formula	system	functional	remark	initial-state Bader charge of C (no core hole) [e]
hydroxylated monoclinic HfO2(-111), with 2.3 terminal OH and 2.3 bridging OH per nm²	C atom (in C5HF6O2; bonded to O and 2 C; one of 2 alike) of reacted hexafluoroacetylacetone (enol) (split into C5HF6O2 (on Hf) and H (on O)), coverage 0.76 per nm²	r2SCAN on r2SCAN+rVV10 geometries	other products may be lower	0.92